With ωB97M-V/C-PCM//B3LYP-D4, we obtain for the aq. reaction producing SiF(SiH3)2(OSiH3) + H2 from HF + SiH(SiH3)2(OSiH3) (1 molar in pure water, molecules treated as undissociated, explicit solvent omitted) (remark: checked against only a few measurements) a reaction Gibbs energy ΔrG at 25 °C of -110.2 kJ/mol.

Calculations on the aqueous reaction HF + Si(OH)(GeH3)2(SiH3) → SiF(OH)(GeH3)2 + SiH4 (undissociated molecules at 1 mol/L in pure water, no explicit solvent) with PBE0-D3(BJ)/SMD//B3LYP-D4 (remark: checked against only a few measurements; the continuum hydrates HF too weakly) yield a reaction Gibbs energy ΔrG at 25 °C of -110.9 kJ/mol.

With PBE0-D3(BJ)/SMD//B3LYP-D4, we obtain for the aqueous reaction H2O2 + H14OSi9 (SMILES O[Si]12[SiH2][SiH]3[SiH2][SiH]([SiH2][SiH]1[SiH2]3)[SiH2]2) → H2O + H14O2Si9 (SMILES O[Si]12O[SiH]3[SiH2][SiH]([SiH2][SiH]([SiH2]3)[SiH2]1)[SiH2]2) (undissociated molecules at 1 mol/L in pure water, no explicit solvent) (remark: checked against only a few measurements) a reaction Gibbs energy ΔrG at 25 °C of -480.5 kJ/mol.

With DLPNO-CCSD(T)/CBS//B3LYP-D4 plus ωB97M-V/SMD solvation, we obtain for the aq. reaction producing Si(OH)2(AsH2)(SiH3) + H2 from H2O + SiH(OH)(AsH2)(SiH3) (1 molar in pure water, molecules treated as undissociated, explicit solvent omitted) (remark: checked against only a few measurements) a reaction Gibbs energy ΔrG at 25 °C of -76.4 kJ/mol.